Computed values

When triclinic RbCdBiBr3Cl3 (P1) is calculated with HSE06, the lowest q = 0 optical phonon frequency ν_opt (minus sign if imaginary) is 29.32 cm^-1.